1. CSi<sub>4</sub> (space group R3m), (11-20) slab, 7.0 Å slab: LDA density of electronic states g(E) within roughly 0.2 eV on either side of the Fermi level 0.173 states/eV per atom
2. manganese germanide (Mn<sub>3</sub>Ge) (space group Pm-3m), (111) slab, 8.3 Å slab: PBE density of electronic states g(E) within roughly 0.2 eV on either side of the Fermi level 1.132 states/eV per atom, DOS spin polarization near E<sub>F</sub> -3.23 %, largest single-site spin moment (m<sub>max</sub>) 2.412 μB
3. α-Zr (space group P63/mmc), (10-10) surface, 11.0 Å film: RPBE (remark: doubtful: it includes the strain energy of another functional's geometry) surface energy per unit area 1.53 J/m2 [experiment: Zr (α (hcp), P63/mmc): mean surface energy 1.9 J/m²]
4. ordered GaSe<sub>0.5</sub>S<sub>0.5</sub>, neutral Se vacancy in a sheet, periodic cell with 48 atoms: PBE calculated largest energy gap near the Fermi level 1.643 eV, calculated HOMO-LUMO energy gap ΔE<sub>HL</sub> 1.643 eV
5. cobalt platinum oxide (CoPt<sub>3</sub>O<sub>6</sub>) (space group Cmmm): PBEsol (remark: not the ground state) a-axis length 6.992 angstrom, length of lattice vector b 9.870 angstrom, lattice parameter c 3.189 angstrom
6. 3R-moly disulfide: non-SCC DFTB+LJ (tight binding) calculated smallest valence-to-conduction band gap at the same k-point 2.195 eV
7. TaNbC2, (110) film, about 11 Å thick ({100} on the underlying cubic axes), with W for the outermost Nb: PBEsol vacuum work function 3.99 eV
8. LiNiSSe (space group P3m1): PBEsol atomic volume 15.2 Å³ per atom
9. tin(IV) oxide (SnO<sub>2</sub>), substitutional P impurity at the O site in a sheet, doped with 12.5% phosphorus: PBEsol+D3(BJ) (remark: doubtful: the cells may be in different spin or electronic states, so their differences needn't come from the stated change) vacuum work function 6.60 eV
10. Bi<sub>2</sub>Se<sub>3</sub>Te<sub>3</sub>Y<sub>2</sub> (space group Cm): r²SCAN+rVV10 electron effective mass m* 0.26 m₀
11. CdSeTeZn (space group R3m), (11-20) slab, 12.7 Å slab: r2SCAN ionization potential (IP) 5.45 eV
12. half-Heusler MgPtSb, (110) slab, 11.2 Å slab: LDA (remark: doubtful: it includes the strain energy of another functional's geometry) surface energy per unit area 1.06 J/m2
13. Co-Cu-Al compound CoCuAl (space group F-43m), (110) slab, 9.8 Å slab: PBEsol (remark: doubtful: the cells may differ in a second way, such as a distortion that only some of them made, so their differences needn't come from the stated change) density of electronic states g(E) within roughly 0.2 eV on either side of the Fermi level 1.053 states/eV per atom, DOS spin polarization near E<sub>F</sub> -44.26 %, largest single-site spin moment (m<sub>max</sub>) 1.306 μB
14. C<sub>2</sub>NbSi (space group R3m), neutral antisite Si on the C sublattice (next to 3 Nb and 1 Si), 28-atom cell, μ<sub>i</sub> = μ<sub>i</sub>(pure element): LDA (remark: doubtful: it includes the strain energy of another functional's geometry) E<sub>f</sub> 1.59 eV
15. chalcopyrite As<sub>2</sub>MgSn, (110) slab, 4.3 Å slab: HSE06@PBE E<sub>vac</sub> − E<sub>CBM</sub> 3.90 eV
16. CuBiOTe (space group P4/nmm), (100) surface, 6.1 Å film: r2SCAN (remark: doubtful: it includes the strain energy of another functional's geometry) surface energy per unit area 0.45 J/m2
17. indium monoarsenide (InAs), (110) film, about 13 Å thick, with antimony in place of the outermost arsenic: r²SCAN+D3(BJ)-ATM E<sub>vac</sub> − E<sub>CBM</sub> 4.20 eV
18. lithium gallium disulfide (LiGaS<sub>2</sub>) (space group Pmn2<sub>1</sub>), (100) slab, 13.3 Å slab: HSE06@PBE E<sub>vac</sub> − E<sub>CBM</sub> 3.44 eV
19. BrILa (space group P-6m2), neutral I vacancy, periodic cell with 24 atoms: PBE+D3(BJ) mean radial displacement of the defect's first coordination shell (positive outward) 0.000 angstrom, largest atomic shift in the host crystal 0.043 angstrom
20. stishovite (SiO2) (space group P42/mnm), neutral Si vacancy, 24-atom cell, Si-rich: PBEsol+D3(BJ) (remark: doubtful: it includes the strain energy of another functional's geometry) E<sub>f</sub> 14.26 eV
21. bismuth oxyselenide (Bi<sub>2</sub>O<sub>2</sub>Se) (space group I4/mmm), (101) slab, 7.5 Å slab: PBE mean NN distance 2.328 angstrom, extent of the slab's atomic coordinates along the surface normal 5.869 angstrom, shortest interatomic distance 2.172 angstrom
22. TiMn2Sn (space group Ama2), (100) surface, 6.6 Å film: PW91 (remark: doubtful) density of electronic states g(E) within roughly 0.2 eV on either side of the Fermi level 0.954 states/eV per atom, DOS spin polarization near E<sub>F</sub> -25.02 %, largest single-site spin moment (m<sub>max</sub>) 2.946 μB
23. bismuth molybdenum nitride (BiMoN<sub>3</sub>) (space group P4mm), sheet, N = 2 layers: LDA density of electronic states g(E) within roughly 0.2 eV on either side of the Fermi level 0.423 states/eV per atom
24. platinum telluride (PtTe) (space group R-3m), substitutional P impurity at the Te site, doped with 25% phosphorus and biaxially strained by +1% in the (0001) plane: optB88-vdW density of electronic states g(E) within roughly 0.4 eV on either side of the Fermi level 0.433 states/eV per atom
25. monoclinic Cr<sub>5</sub>Te<sub>8</sub>, neutral Cr vacancy (site 2 of 3), periodic cell with 26 atoms: PBEsol mean radial displacement of the defect's first coordination shell (positive outward) -0.008 angstrom, largest atomic shift in the host crystal 0.238 angstrom
26. ordered W<sub>0.5</sub>Mo<sub>0.5</sub>Te<sub>2</sub> (space group P-6m2): rev-vdW-DF2 calculated largest energy gap near the Fermi level 0.744 eV, calculated HOMO-LUMO energy gap ΔE<sub>HL</sub> 0.744 eV
27. CdIMnP (space group P3m1): PBE density of electronic states g(E) within roughly 0.2 eV on either side of the Fermi level 0.494 states/eV per atom, average electron speed at the Fermi level 3.642 10⁵ m/s, DOS spin polarization near E<sub>F</sub> -18.98 %, largest single-site spin moment (m<sub>max</sub>) 3.626 μB
28. strontium hafnium lead oxide (Sr<sub>2</sub>HfPbO<sub>6</sub>) (space group P4/mmm): MACE-MPA-0 (machine-learned potential) C<sub>44</sub> 64.83 GPa, max. Γ phonon freq. (computed cell) 736.2 cm-1
29. ordered Ge<sub>0.75</sub>Si<sub>0.25</sub> (space group P-1), neutral interstitial Si, periodic cell with 32 atoms: PBE largest atomic shift in the host crystal 1.515 angstrom
30. LaBiO2I2, As substituting for Bi in a sheet, 1 in 4: PBE+rVV10L (remark: doubtful) E<sub>vac</sub> − E<sub>CBM</sub> 4.24 eV
31. SSeZr (space group C2/m): r²SCAN+D3(BJ) a-axis length 13.60 angstrom, length of lattice vector b 3.730 angstrom, lattice parameter c 6.449 angstrom
32. lithium calcium silicide (Li<sub>2</sub>CaSi) (space group P4/mmm), (110) slab, 7.5 Å slab: PBE mean NN distance 2.755 angstrom, extent of the slab's atomic coordinates along the surface normal 5.957 angstrom, shortest interatomic distance 2.511 angstrom